DFT results

crystal; symmetry; case; method; remark; result; lab value
Au2ZnGa2; P6_3/mmc; Cu_Au center, 1 in 12; HSE06 hybrid DFT; -; substitution energy 0.59 eV; -
W3MoSi8; Cmmm; neutral v_W center (site 1 of 2), 24-atom cell, from the pure elements; GGA-PBEsol; -; formation energy 3.71 eV; -
Ca3PbCu4As4F4; I4mm; -; DFT-LDA; doubtful: it includes the strain energy of another functional's geometry; energy of mixing from CaCuAsF and PbCuAsF in the P4/nmm structure -3.950 meV/atom; -
chalcopyrite CuGaSe2; I-42d; (110) surface, 5.9 Å film; HSE06 hybrid DFT; -; calculated band gap 1.58 eV; bulk CuGaSe2 (I-42d): band gap 1.64 eV
YGaI4; C2/m; -; r2SCAN+rVV10; -; formation energy -1.43 eV per atom; -
Ni2HfGe2; P4/nmm; -; r2SCAN meta-GGA; -; density of states within about 0.2 eV of the Fermi level 0.415 states/eV per atom; -
Tl3In2I5; C2/m; (110) surface, 9.2 Å film; HISS; -; calculated band gap 2.94 eV; -
Li3Ba2TaN4; C2/c; -; HSE06 hybrid DFT; -; volume 15.3 Å³ per atom; -
Co3PdNi2 (101); P4/mmm; 9.8 Å film; EAM (force field); -; surface energy 2.01 J/m²; -
Cd4FeOSe4 (100); I-4; 13.6 Å film; r2SCAN meta-GGA; -; magnetic moment 0.40 μB per atom; -
SrRuP2O8; C2/m; -; SCAN0; doubtful; calculated widest gap near the Fermi level 3.316 eV; -
Pt7Ag6; R-3m; -; v2-sregTM; -; density of states within about 0.4 eV of the Fermi level 0.513 states/eV per atom; -